Calculated properties

4H-SiC:Sc ([Sc] = 10^17 cm⁻³, growth temperature 1700 °C, anion share 1) / VASP (PBEsol) / log10 of the holes per cm³ 15.83 / acceptor level 0.286 eV / supersaturation 0.424 eV